Calculated properties

Q: What does r²SCAN give for the (11-20) WCo surface [R-3m] (8.0 Å film)?
A: The surface energy is 2.73 J/m².

Task: estimate the r2SCAN+SOC result for the (10-10) Sr6PtBi2 surface [P-62m] (22.9 Å film) (remark: doubtful: it includes the strain energy of another functional's geometry).
Answer: surface energy 0.43 J/m²

Q: What does r²SCAN give for the (10-10) SrPd2In surface [P6_3/mmc] (11.9 Å film)?
A: The surface energy is 1.13 J/m².

Task: estimate the PBEsol result for the (110) ordered Hg0.5Zn0.5Se0.5Te0.5 surface [Pmn2_1] (7.7 Å film).
Answer: surface energy 0.37 J/m²

Q: What does PBEsol give for the (111) YbPt3 surface [Pm-3m] (7.0 Å film)?
A: The surface energy is 1.66 J/m².

Q: What does LDA give for the (010) Na2CuF4 surface [P2_1/c] (13.8 Å film) (remark: doubtful: it includes the strain energy of another functional's geometry)?
A: The surface energy is 0.73 J/m².

Task: estimate the PBEsol result for the (11-20) Ta2RuNiSi2 surface [R3m] (8.1 Å film).
Answer: surface energy 2.64 J/m²

Task: estimate the PBEsol+SOC result for the (110) MgMnAu2 surface [Fm-3m] (4.5 Å film) (remark: doubtful: it includes the strain energy of another functional's geometry).
Answer: surface energy 1.14 J/m²

Q: What does LDA give for the (100) HfWS4 surface [P2_1] (16.9 Å film) (remark: doubtful: it includes the strain energy of another functional's geometry)?
A: The surface energy is 0.75 J/m².

Task: estimate the HSE06 result for the (110) NiCu4 surface [I4/m] (4.0 Å film) (remark: doubtful: it includes the strain energy of another functional's geometry).
Answer: surface energy 1.59 J/m²

Task: estimate the r²SCAN result for the (10-10) surface of Ti2Mn3Si [P63/mmc] (8.2 Å film) (remark: doubtful).
Answer: surface energy 2.07 J/m²

Q: What does HSE06 give for a (100) slab of niobyl arsenate (NbAsO5) [P4/n] (16.5 Å film)?
A: The surface energy is 1.12 J/m².

Q: What does r²SCAN give for the (11-20) ordered Cd0.5Zn0.5Se0.75Te0.25 surface [R3m] (10.5 Å film)?
A: The surface energy is 0.32 J/m².

Q: What does HSE06 give for the (010) Cs2Cd2SPo2 surface [C2/m] (9.4 Å film)?
A: The surface energy is 0.24 J/m².

Q: What does PET-MAD-S 1.6+D3(BJ) (machine-learned potential) give for the (10-10) YScN2 surface [R-3m] (5.7 Å film)?
A: The surface energy is 3.12 J/m².

Task: estimate the HISS result for the (11-20) Sc2AsSe surface [R-3m] (5.7 Å film) (remark: doubtful: it includes the strain energy of another functional's geometry).
Answer: surface energy 1.26 J/m²

Task: estimate the LDA result for the (100) SrSn2Te3 surface [Immm] (9.1 Å film) (remark: doubtful: it includes the strain energy of another functional's geometry).
Answer: surface energy 0.44 J/m²

Task: estimate the r²SCAN result for the (10-10) Ca6NiAs2 surface [P-62m] (13.6 Å film).
Answer: surface energy 0.48 J/m²

Task: estimate the SCAN+rVV10 result for the (100) surface of MoPt8 [I4/mmm] (8.3 Å film) (remark: doubtful: it includes the strain energy of another functional's geometry).
Answer: surface energy 2.44 J/m²

Task: estimate the MS-B86bl result for the (100) SrCuGa2Al surface [I-4m2] (8.4 Å film) (remark: doubtful: it includes the strain energy of another functional's geometry).
Answer: surface energy 0.96 J/m²

Task: estimate the PBEsol result for the (110) rock-salt plutonium bismuthide surface (11.1 Å film) (remark: not the ground state).
Answer: surface energy 1.00 J/m²

Q: What does WC give for the (110) surface of Pt2Cu3 [P42/m] (8.2 Å film) (remark: doubtful: it includes the strain energy of another functional's geometry)?
A: The surface energy is 2.17 J/m².

Task: estimate the N12 result for the (010) Ga2BiSbO8 surface [Cmmm] (10.0 Å film) (remark: doubtful: it includes the strain energy of another functional's geometry).
Answer: surface energy 0.51 J/m²

Task: estimate the PBEsol result for the (100) MgInAl surface [P4/nmm] (7.7 Å film).
Answer: surface energy 0.74 J/m²